First-principles data

| compound | system | functional | remark | ¹⁷O quadrupolar coupling constant C_Q [MHz] |
|---|---|---|---|---|
| a-InGaZnO4 (cooling rate 3 K/ps) | O atom (bonded to 2 In, 1 Ga and 1 Zn; 2.85 Å from the defect) at an O vacancy holding two H (charge 0; as two H on metals; the missing O was bonded to 2 In and 1 Ga; nearest metals Ga at 1.9 Å, In at 2.0 Å, In at 2.5 Å, Zn at 3.1 Å and Ga at 3.4 Å) | HSE06 on r2SCAN geometries | such values missed their lab check; a learned potential made the glass | 4.49 |